Computed values

the transition state for diffusion of O into the Ru(10-11) surface, the most weakly bound atom of an adsorbed layer of 4.5 O atoms/nm² (3 per cell), with the others left on the surface, between its most stable site up to 2.15 Å deep and that 2.15 to 4.3 Å deep by rev-vdW-DF2 → height of O above the clean surface's top atoms -2.61 Å, distance from O to the nearest Ru 1.87 Å, distance from O to the nearest other O of the layer 4.19 Å, Bader charge of O -0.94 e